Computed values

Formula  System  Functional  Remark  Interfacial Sr–Ru contact density (Sr in the film, Ru in the electrode) [per nm²]  d_min(Sr_film–Ru_electrode) [Å]  Average Sr–Ru contact length (Sr in the film, Ru in the electrode) [Å]  Areal density of Sr(film)–Sr(electrode) contacts [per nm²]  min. Sr–Sr contact length, film to electrode [Å]  Average Sr(film)–Sr(electrode) contact distance [Å]
P4mm PbTiO₃(001) slab between two RuO₂-terminated SrRuO₃(001) electrodes held at the same potential  17 cation planes thick, ending in PbO, cubic perovskite SrRuO3 strained to fit the film, abrupt single-domain model, with Sr in place of all the outermost cations at its top interface, polarized toward the top interface, at the interface that the polarization points toward  r2SCAN+rVV10  not checked against measurements  26.6  3.30  3.30  6.6  3.89  3.89